First-principles data

crystal & system & method & remark & result \\
\hline
loss of one H atom from adsorbed NH3 to the Ru(0001) surface, leaving NH2* and H*, at a fluorine precoverage of 11.8 atoms per nm² & supercell area of 1.02 nm² & harmonic transition-state theory on RPBE//rev-vdW-DF2 & the barrier may be too high, as the path starts above the reactants' lowest state & log10 of the forward rate constant in s⁻¹ at 200 °C -15.0; log10 of the forward rate constant in s⁻¹ at 300 °C -10.2; log10 of the forward rate constant in s⁻¹ at 400 °C -6.8; log10 of the reverse rate constant in s⁻¹ at 300 °C, per site at unit coverages 5.7; log10 of the reactive sticking coefficient at 300 °C, neglecting site blocking by the layer -15.1 \\
SiO2 layer on the 4H-SiC(11-20) surface & Si atom (bonded to 3 O at 1.62 to 1.65 Å and 1 Si at 2.49 Å; 1.3 Å from the defect's centre; 3.8 Å into the amorphous SiO2 from the interface) at an O vacancy (charge 0; 3.9 Å into the amorphous SiO2 from the interface) in a stack & r2SCAN ΔSCF on HSE06 geometries & atoms' shifts narrowly missed their lab check; one small model of the interface; the frozen core made Si's shifts 12% too large in test molecules & Si 2p core-level shift (CLS) referenced to the same atom in the defect-free cell -0.63 eV \\
one Ti adatom on strained Rh(111) (ε_xx = ε_yy = +3%) & - & DFT-PBEsol & - & d_min(adatom–Rh) at the lowest-energy adsorption site 2.28 Å; vertical distance above the outermost atom of the clean surface, at the minimum-energy site 1.57 Å; Bader charge at the preferred adsorption site 1.14 e; adatom local spin magnetic moment, magnitude, by Hirshfeld analysis at the energetically most favorable site 0.00 μB; hcp−fcc hollow-site energy difference -0.267 eV \\
single Zn_Ru defect in the first atomic layer of Al/Ru-terminated RuAl(110) & - & r2SCAN+rVV10 on rescaled rev-vdW-DF2 geometries & the same calculation in rev-vdW-DF2 missed its lab check on pure metals; the slab may have a lower magnetic state & E_sub (Zn replacing Ru, solid Zn and Ru as references) -0.66 eV; segregation energy E_seg with respect to the same type of site at a depth of 4.2 Å (negative if this site is favoured) -1.12 eV \\